First-principles data

compound  symmetry  case  functional  remark  result
monoclinic Ga₂O₃  -  In_Ga–Ca_Ga pair, charge 0, spin 1/2, on the Ga site with 6 O at a mean 2.00 Å and the Ga site with 6 O at a mean 2.00 Å, about C1 symmetry, nucleus: Ca with 6 O at 2.14 to 2.32 Å, part of the defect, 2.32 Å from the atom with the most spin  DD-PBE0 on HSE06 geometries  the isotropic part lacks core polarization  ⁴³Ca Fermi-contact hyperfine constant 2.17 MHz; anisotropic ⁴³Ca hyperfine constant b (A∥ = a + 2b) -0.44 MHz
zinc-blende CdS  F-43m  Bi on Cd's site, with the pure elements as reservoirs  r2SCAN with HSE06 band edges  not checked against measurements  formation energy with the Fermi level at midgap 1.26 eV; favored charge state for the Fermi level at the gap center 1 e
vacant O site near the interface of SiO₂ on both polar faces of Al₀.₂₅Ga₀.₇₅N  -  1.0 Å into amorphous SiO₂ from interface 1 (metal-polar Al₀.₂₅Ga₀.₇₅N(0001)/SiO₂), site bonded to 1 Al and 1 Si  r2SCAN meta-GGA  one site in one model; includes a wider rearrangement of the stack; the same calculation in HSE06 missed its lab check  ε(+2/0) − E_VBM, Al₀.₂₅Ga₀.₇₅N 1.69 eV
GeSe₂ glass  -  one NH3 molecule  r2SCAN+rVV10  not checked against measurements; a learned potential made the glass; in some cells a lower path may be missing, or counted from a lower form of the glass, or the top is approximate, as no saddle converged, or one of the path's saddles is unconfirmed, so the barrier may be too low  migration barrier from the lowest-energy site to the highest saddle point on the most favorable path through the glass, median across 5 simulation cells 0.96 eV; zero-point-corrected migration barrier (maximum along the most favorable pathway through the glass, referenced to the deepest site, median of 5 simulation cells) 0.99 eV
amorphous indium-gallium oxide (3:1 In:Ga)  -  O atom (bonded to 4 In; 3.21 Å from the defect) at interstitial H (charge -1; as H on metal; nearest metals In at 1.7 Å, In at 2.1 Å, In at 2.9 Å, Ga at 3.0 Å and In at 3.6 Å)  r2SCAN meta-GGA  such values missed their lab check; a learned potential made the glass; usually not the lowest form at this charge; includes a lasting rearrangement of the glass  ¹⁷O C_Q -2.10 MHz; η (EFG) 0.38
a-InGaZnO₄ at a low density of 4.75 g/cm³  -  In atom (with a share of the trapped electrons; neighbours O at 2.12, 2.17 and 2.22 Å; H at 2.22 Å; nearest metal In at 2.92 Å; 1.65 Å from the defect) at an O vacancy holding one H (charge -1; as H on metal; the missing O was bonded to 3 In; nearest metals In at 1.7 Å, In at 1.7 Å, In at 2.2 Å, Zn at 3.1 Å and Zn at 3.3 Å)  r2SCAN ΔSCF  not checked against measurements; a learned potential made the glass; it may ionize in a larger cell; metals trap two of the electrons, and in HSE06 such forms are almost never as stable as charge +1; without the cell's charged background, about 0.2 eV higher per unit of positive charge  In 3d core-level shift (CLS) from the mean In binding energy in the pristine film -0.77 eV
CHCCHCHC* → CCHCHCC* + H*, Al/Cu-terminated η2-CuAl(001), axes b < c < a  -  -  rev-vdW-DF2  -  C-H bond length in the transition state (breaking bond) 1.55 Å; abs(ν_imag) at the TS, rigid slab 1017 cm^-1; Q_ads^TS (Bader, net) -3.00 e; zero-point energy correction to the forward activation energy -0.18 eV
amorphous indium-zinc oxide (1:1 In:Zn)  -  Zn atom (bonded to 4 O; 3.84 Å from the defect) at an O vacancy with one H 3.6 Å away (charge -1; as H on metal; the missing O was bonded to 1 In and 3 Zn; the metals nearest to the vacant site are In at 2.0 Å, Zn at 2.1 Å, In at 2.4 Å, In at 2.6 Å and Zn at 3.1 Å)  HSE06 on r2SCAN geometries  such values missed their lab check; a learned potential made the glass; it may ionize in a larger cell; metals trap two of the electrons, and in HSE06 such forms are almost never as stable as charge +1  ⁶⁷Zn quadrupolar coupling constant C_Q 19.3 MHz
a-In–Ga–Zn–O with cation ratio In:Ga:Zn = 2:1:3  -  In atom (bonded to 5 O at 2.09 to 2.22 Å), sample 6, generated by quenching, no defect introduced  r2SCAN meta-GGA  such values missed their lab check, which had only other elements; a learned potential made the glass; the sign means little, as η is near 1  indium-115 quadrupolar coupling C_Q 224 MHz; η (EFG) 0.91
one Se atom on free-standing graphene with a trivacancy  -  -  RPBE-D3(0) on r2SCAN+rVV10 geometries  r2SCAN+rVV10 missed the one such barrier measured; bonds of the sheet break open; partly strain, at r2SCAN+rVV10's lattice constant  energy of the penetration transition state with respect to the isolated atom -3.08 eV
reaction MoH2(EtCp)2* + H* → MoH2(EtCp)* + EtCpH* on Mo(110) precovered with 9.1 H per nm²  -  1.75 nm² cell, EtCpH: 1-ethylcyclopentadiene  harmonic transition-state theory on rev-vdW-DF2  this method missed its lab check on clean surfaces' barriers; an adsorbate's ring lies on the surface, and has nearly left its metal; the barrier may be too low, as DFT didn't follow the whole path; DFT didn't follow the whole path; may be too fast, as any rise to the separated fragments isn't counted  log10(kf/s⁻¹) at 200 °C, per site at unit coverages -18.8; log10(kf/s⁻¹) at 300 °C, per site at unit coverages -13.4; log10(kf/s⁻¹) at 400 °C, per site at unit coverages -9.5
Mn diffusion along the coincidence interface of Cu(111) with N-terminated wurtzite AlN(000-1)  -  matched at 13:9 surface cells, rotated by 13.9°, AlN strained by -2.2% and -2.2%  r2SCAN meta-GGA  this method missed its lab check; an idealized interface; may depend on the cell's width; the cell's two interfaces act on each other across the thin layer  segregation energy relative to the most stable site in bulk Cu (negative = favourable) -1.10 eV
gaseous NiCl2(OMe2)  -  name: dichloro(dimethyl ether)nickel  G0W0@ωB97X-D3(BJ)//ωB97X-D3(BJ)  not checked against measurements  IE of occupied level 7, numbered from the top with degenerate levels merged 11.3 eV; IE of occupied level 8, numbered from the top with degenerate levels merged 11.6 eV; IE of occupied level 9, numbered from the top with degenerate levels merged 11.7 eV; IE of occupied level 10, numbered from the top with degenerate levels merged 11.8 eV; IE of occupied level 11, numbered from the top with degenerate levels merged 11.9 eV; IE of occupied level 12, numbered from the top with degenerate levels merged 11.9 eV
O interstitial near the amorphous HfO₂/amorphous InGaZn₄O₇ interface  -  5.1 Å from interface 2 in the amorphous InGaZn₄O₇ layer, with 2 Ga and 2 Zn nearest neighbors at charge 0 versus 2 Ga and 2 Zn at charge -2  HISS  one site in one model; the defect moves or rebonds away from this site; the same calculation in HSE06 missed its lab check  effective correlation energy U (negative for negative-U behavior), charge state -1 -0.78 eV
elementary step CH₃I* → CH₃* + I* on the Al/Cu-terminated θ-CuAl₂(101) surface  -  -  harmonic transition-state theory on RPBE//rev-vdW-DF2  -  200 °C forward rate constant, log10(k/s⁻¹) 3.5; 300 °C forward rate constant, log10(k/s⁻¹) 5.0; 400 °C forward rate constant, log10(k/s⁻¹) 6.1; log10(k_rev/s⁻¹) at 300 °C, per site at unit coverages -8.4; log10 of the probability of reaction per surface impingement from the gas at 300 °C -10.5
HfZrO4  Pc  Mg on Hf's site next to a vacancy of O, on the O site with 2 Hf + 1 Zr neighbours at a mean 2.11 Å, net spin 0 μB at charge +2 and 1 μB at charge +1  HSE06 hybrid DFT  one charge is never the lowest (negative U)  (2+/+) level relative to the valence band maximum 1.32 eV; (2+/+) level's depth below the conduction band minimum 4.30 eV
gaseous Zr(GeH3)(NMe2)3  -  name: tris(dimethylamido)(germyl)zirconium  ωB97M-V//ωB97X-D3(BJ)  -  Ge 4p contribution to the orbital from which the electron is removed in vertical ionisation 57 %; Zr 4d contribution to the orbital from which the electron is removed in vertical ionisation 13 %; H 1s contribution to the orbital from which the electron is removed in vertical ionisation 12 %; Ge 4s contribution to the orbital from which the electron is removed in vertical ionisation 5 %; Zr 5s contribution to the orbital from which the electron is removed in vertical ionisation 5 %; fraction of the orbital vacated by vertical ionization not spanned by the occupied free-atom shells 4 %
adsorbate-free θ-phase TaN(0001) ending in Ta  -  etch step O2(g) → 2 O (each on 3 Ta) (O2 breaking its O-O bond), surface unit cell of 0.89 nm²  rev-vdW-DF2//r2SCAN+rVV10  not checked against measurements; its electronic state is in doubt; the surface is metastable, as it has a lower form  energy of the product relative to the separated reactants -11.05 eV
pseudomorphic Si0.5Ge0.5 on Si(001)  -  Si atom (bonded to 3 Si at 2.33 to 2.35 Å and 1 Ge at 2.38 Å; 3.0 Å from the defect's centre; 0.7 Å into the Si0.5Ge0.5 from the interface) at interstitial H (charge +1; at the interface) in a stack  r2SCAN ΔSCF on HSE06 geometries  atoms' shifts narrowly missed their lab check; one small model of the interface; the frozen core made Si's shifts 12% too large in test molecules  Si 2p XPS chemical shift relative to the average binding energy inside defect-free Si₀.₅Ge₀.₅ 0.30 eV
bare Rh(111) slab  -  Co atom (bonded to H and 4 C, and to 3 Rh of the surface) of intact adsorbed CoCp2, surface concentration Γ = 1.01 nm⁻²  PBEsol ΔSCF on r2SCAN+rVV10 geometries  its lab check passed, but had no case like this; partly dissociated, with a bond stretched by over 18%; includes a rearrangement of the slab; its calibration, in a metal, may not carry over; about the mean of a spin-split line; less sure for a transition metal in a compound  Co 2p3/2 core-level binding energy (CLBE, Fermi-level reference, aligned to one measured peak) 777.70 eV
a single In adatom at a close-packed step of Al(100)  -  -  transition-state theory on PBEsol with r2SCAN+rVV10's prefactor  the same calculation in r2SCAN+rVV10 missed its lab check on barriers  hop frequency per pathway for crossing the descending step at 25 °C 580 s⁻¹; hop frequency per pathway for crossing the descending step at 100 °C 46000 s⁻¹; hop frequency per pathway for crossing the descending step at 250 °C 6.7e+06 s⁻¹; hop frequency per pathway for crossing the descending step at 400 °C 1.1e+08 s⁻¹
Ir(CH2CHCHCH2)Cp adsorbed on Ir(211) precovered with 7.7 O per nm²  -  1.82 nm² surface supercell  r2SCAN+rVV10//rev-vdW-DF2  the same calculation in rev-vdW-DF2 missed its lab check on clean surfaces  formation energy (against Ir(CH2CHCHCH2)Cp(g)) -3.04 eV; ΔΔE_ads vs. clean surface (positive = weaker binding) 2.07 eV
HfO₂  #29  Mg_Hf–C_O pair, charge +1, at a 3-fold site of O, C1 symmetry, local vibrational mode: the highest of 2  RPBE at r2SCAN's lattice  its lab check passed, but had no case like this  harmonic vibrational frequency 1065 cm^-1
β-Si₃N₄  -  Si_N–Al_Si pair, N site type: 3 × Si at mean 1.74 Å, spin polarization 1 μB at q = -1 and 0 μB at q = -2  HSE06 hybrid DFT  one charge is never the lowest (negative U); the pair isn't bound at some charges; such barriers missed their lab check, and real ones can be far lower  Eb,n (classical, CC diagram, q = -1 before capture) 0.62 eV; electron capture barrier from Marcus theory (initial charge state -1) 0.43 eV; classical activation energy for hole capture at charge -2, from the CC diagram 2.30 eV; Marcus hole-capture barrier, q = -2 1.49 eV